formula & symmetry & system & method & remark & result \\
\hline
reaction Ru(EtCp)(dmpd)* → Ru(CH3C(CH)CHC(CH2)CH3)(EtCp)* + H* on Ru(10-15) precovered with 1.2 dmpd per nm² & - & 1.69 nm² cell, dmpd: 2,4-dimethylpentadienyl & harmonic transition-state theory on RPBE//rev-vdW-DF2 & may be too fast, as any rise to the separated fragments isn't counted & log10 of the reaction probability per collision from the gas (300 °C, if the layer doesn't block it) -22.2 \\
parallel bilayer of CdI2-type ZnBr2 on ZrSe2 in AbC CaB stacking & - & sites lettered from the bottom, anions in capitals, strained to a common lattice & HSE06-D3(BJ) on r2SCAN+rVV10 geometries & not checked against measurements & electrostatic potential step (vacuum above minus below) 84.7 mV \\
InGaZnO4 with an amorphous structure & - & O atom (bonded to 2 In, 1 Ga and 1 Zn; 2.90 Å from the defect) at interstitial H (charge -1; as H on metal; nearest metals Zn at 1.6 Å, In at 1.9 Å, Zn at 2.5 Å, Ga at 3.5 Å and Ga at 3.5 Å) & DFT-r2SCAN & not checked against measurements; a learned potential made the glass; usually not the lowest form at this charge; without the cell's charged background, about 0.2 eV higher per unit of positive charge; with the core hole its sign may differ & initial-state O 1s binding-energy shift (relative to its element's mean in the defect-free film) 0.65 eV; initial-state O 1s binding-energy shift (relative to the same atom without the defect) 0.05 eV \\
amorphous HfO2 (6.7 OH per nm²) after substitution of Br for OH at 6.7 per nm² & - & recoil ejection of HfBr3 from the surface, kick along the outward normal to the group HfBr3 as a whole with ligands that it shared with its neighbours, which has 2 Hf-O and 1 Br-Hf bonds to the surface and whose Hf lies 2.07 Å below the highest atom, 1.19 nm² cell at 0 K, one trajectory after a recoil of 10.58 eV, the departing fragment being the kicked atoms with any ligands that hung on them, less any that have broken away & r2SCAN molecular dynamics & a learned potential made the glass & rise of the departing fragment (at 236.04 fs) 3.53 Å; rise of the departing fragment (at 281.03 fs) 4.01 Å \\
rhombohedral BaTiO3 & R3m & Pt on Ti's site & DFT-HSE06 & spin-orbit coupling matters here, and is left out; less sure for a partly filled d or f shell; a charge may not be stable; the host's gap is unsure & transition level above valence band (+2/+1) 0.72 eV; transition level below conduction band (+2/+1) 3.44 eV; transition level above valence band (+1/0) 0.86 eV; transition level below conduction band (+1/0) 3.30 eV; transition level above valence band (0/-1) 2.90 eV; transition level below conduction band (0/-1) 1.26 eV \\
alpha-AlF3 (01-12), 6-fold coordinated site & - & reaction Al* + 3 F* + NH3(g) → Al vacancy + AlF3(NH3)(g) at a top Al atom (originally bonded to 6 F), 1.92 nm² cell & r2SCAN+rVV10 & not checked against measurements & overall reaction energy per atom removed 3.89 eV \\
rutile TiO2 & P42/mnm & Fe on Ti's site, net spin 5 μB at charge -1 and 4 μB at charge -2 & DD-r2SCAN & depends on the cell's size; the host also self-traps holes; from an extrapolated curve; such barriers missed their lab check, and real ones can be far lower & Marcus capture barrier (hole capture at charge -2) 1.23 eV \\
reaction Si2Cl6* → 2 SiCl3* on Co/Si-terminated CoSi(100) precovered with 20.5 Co per nm² & - & 1.17 nm² cell & harmonic transition-state theory on RPBE//rev-vdW-DF2 & it may split as it lands; the path may rise further; only an estimate, as no saddle converged; may be too fast, as any rise to the separated fragments isn't counted; further bonds break past the saddle; the reactant is unbound in this method, so this means little & log10 of the forward rate constant in s⁻¹ (200 °C) 11.8; log10 of the forward rate constant in s⁻¹ (300 °C) 11.9; log10 of the forward rate constant in s⁻¹ (400 °C) 11.9 \\
amorphous In-Ga-Zn oxide (In:Ga:Zn = 1:4:1) & - & O atom (bonded to 1 In and 2 Ga; 2.92 Å from the defect) at an O vacancy holding two H (charge 0; as two H on metals; the missing O was bonded to 1 In, 1 Ga and 1 Zn; nearest metals Ga at 1.7 Å, Zn at 2.1 Å, In at 2.3 Å, Ga at 3.3 Å and Ga at 3.7 Å) & HSE06 on r2SCAN geometries & such values missed their lab check; a learned potential made the glass & quadrupole coupling C_Q of ¹⁷O 6.25 MHz \\
W(NtBu)2(NMe2)2 adsorbed on Si(111), with one Cl on each top Si atom & - & coverage 0.65 per nm², intact & r2SCAN+rVV10 & the gap nearly closes, so it's sensitive to the cell and method & net Bader charge on the adsorbate 0.03 e; vacuum level shift on adsorption -0.06 eV \\
m-ZrO2 & - & nearest-neighbor N_O–F_i pair, charge -1, spin 1/2, on the O site with 3 Zr at a mean 2.09 Å, about C1 symmetry, nucleus: Zr with 6 O at 2.08 to 2.32 Å, 1 N at 2.12 Å and 1 F at 2.28 Å, 2.12 Å from the atom with the most spin & PBEsol on HSE06 geometries & this charge is never the stable one & net spin on the atom (in its Voronoi cell) 0.009 electrons \\
hexagonal La2O3 & P-3m1, No. 164 & Ge_La, net spin 0 μB at charge -1 and 1 μB at charge -2 & DFT-HSE06 & one charge is never the lowest (negative U); one vibration describes it poorly; the host also self-traps holes; from an extrapolated curve; such barriers missed their lab check, and real ones can be far lower & Marcus capture barrier (hole capture at charge -2) 0.97 eV \\
Ag & Fm-3m, No. 225 & cadmium diffusing by the vacancy mechanism, on Ag's site, paired with a vacancy of Ag & DFT-r2SCAN & - & Bader charge of Cd (at the transition state) 0.33 e; magnetic moment of Cd (at the transition state) 0 μB; relaxation volume (at the transition state) 0.0 Å³; shortest Cd-Ag distance (at the transition state) 2.85 Å \\
bare Ir(111) & - & C atom (bonded to 3 H and Al; C-Al 1.94 Å) of intact adsorbed AlHMe2, coverage 0.98 per nm² & RPBE ΔSCF on r2SCAN+rVV10 geometries & not checked against measurements; at best metastable, as a reacted form is lower & core-level C 1s binding-energy shift (relative to C bonded to 3 H and Al in gaseous AlHMe2, after adding the adsorbate-free surface's work function) -0.94 eV \\
GaAs & F-43m, No. 216 & substitutional Ge on the As site at the As-core 90° Shockley partial, Burgers vector 1/6⟨112⟩, line along ⟨110⟩, glide plane (111), core structure: glide set, with the double-period reconstruction, one defect per 16.0 Å of line & DFT-r2SCAN & this method missed its lab check in Si; includes the potential of a charged line, which depends on the cell & binding energy to the dislocation (positive if they attract, Fermi level 0.2 eV above the valence band) 0.90 eV; binding energy to the dislocation (positive if they attract, Fermi level 0.82 eV above the valence band) 0.90 eV \\
bixbyite Y2O3 & - & Sb_Y, on the Y site with 6 O neighbours at a mean 2.28 Å, net spin 1 μB at charge -1 and 0 μB at charge -2 & DD-r2SCAN & one charge is never the lowest (negative U); such values missed their lab check & emission width at 0 K (electron capture at charge -1) 0.50 eV \\